Computed values

Calculations on tetragonal RhAu2Zn2 [I4/mmm] with r2SCAN meta-GGA yield a K0 of 158 GPa.

Calculations on YCuS2 [Pnma] with r2SCAN+D4 yield a net magnetization of 0.00 μB per atom.

Calculations on hexagonal VMoC2 [P6_3/mmc] with r2SCAN meta-GGA yield a shear elastic modulus of 191 GPa and a Young's modulus (Y) of 480 GPa.

With a test of r2SCAN+U's magnetic order (no splitting calculated), we obtain for monoclinic NiMnO(AsO4) [C2/c] a HSE06 mean altermagnetic band splitting of 0.000 eV.

With GGA-PBE, we obtain for orthorhombic Na2SiO3 [Cmc2_1] a density ρ of 2.54 g cm⁻³ and an E_coh of 5.02 eV per atom. When Na2SiO3 (Cmc21) is measured, the density is 2.61 g/cm³ (298 K).

With PBE linear response, mean field, we obtain for FePd3 [P63/mmc] (transition: Curie) a mean-field TC from linear-response exchange parameters of 645 K.

With r2SCAN meta-GGA, we obtain for tetragonal Gd2Pt2In [P4/mbm] a maximum local moment m_max of 7.05 μ_B, a saturation magnetisation μ_0M_s of 0.00 T, an abs(P(EF)) of 0.0 % and a FM stabilisation energy against the most favourable competing order of -4 meV per magnetic atom.

Calculations on monoclinic Cs2TlSn2 [C2/c] with GGA-PBE yield an atomic volume of 52.1 Å³ per atom.

Calculations on tetragonal La2Bi [I4/mmm] with r2SCAN+rVV10 yield an atomic volume of 33.9 Å³ per atom.

With GGA-PBEsol, we obtain for K4(CO3)(O2) [P21] an atomic volume of 16.8 Å³ per atom.

With r2SCAN+U, we obtain for triclinic Fe2CrO3F3 [P-1] (remark: the magnetic order is undecided) a net magnetization of 0.33 μB per atom.

Calculations on orthorhombic FeVO4 [Imma] with r2SCAN+U yield a density ρ of 4.52 g cm⁻³. Measurements on FeVO4 (P-1) find a density of 3650 kg/m³.

With r2SCAN+U, we obtain for cubic HgFe2O4 [Fd-3m] an enthalpy of formation of -1.29 eV per atom.

With r2SCAN+D4, we obtain for AgGeI3 [P3m1] a calculated bandgap energy of 0.70 eV.

Calculations on BiZnO2Cl [P21] with HSE06+D3 yield an enthalpy of formation of -1.31 eV per atom.

Calculations on hexagonal ThSi2 [P6/mmm] with r2SCAN meta-GGA yield an enthalpy of formation of -0.63 eV per atom. Measurements on ThSi2 (P6/mmm) find a formation enthalpy of -174.1 kJ/mol (hexagonal, 298 K).

With r2SCAN+rVV10, we obtain for NiC6Bi2 [R-3m] an atomic volume of 15.8 Å³ per atom.

Calculations on trigonal ScZrP [P-3m1] with r2SCAN meta-GGA yield an atomic volume of 21.8 Å³ per atom.

Calculations on ScOF [I41md] with HSE06 hybrid DFT yield a calculated minimum direct band gap of 6.59 eV, a density ρ of 3.18 g cm⁻³ and an energy relative to the most stable decomposition products of 127 meV atom⁻¹.

Calculations on Cs3Au3Sb2 [R-3m] with r2SCAN meta-GGA yield a density ρ of 6.80 g cm⁻³, an energy relative to the most stable decomposition products of -40 meV atom⁻¹ and an E_coh of 2.76 eV per atom.

With GGA-PBE, we obtain for Cs3Sb [P63/m] a net magnetization of 0.00 μB per atom.

Calculations on EuCrReB6 [Imm2] with GGA-PBE yield an enthalpy of formation of -0.45 eV per atom.

With r2SCAN meta-GGA, we obtain for rhombohedral KBaPt3Au [R3m] an enthalpy of formation of -0.60 eV per atom.

With an optimally tuned hybrid (PBE-based), we obtain for trigonal CaSiN2 [P3_121] an excess of the minimum direct energy gap over Eg as predicted by the optimally tuned hybrid of 0.41 eV, a tuned short-range Hartree–Fock exchange fraction of 24.6 % and a spread of the Wannier function used for tuning of 2.61 Å².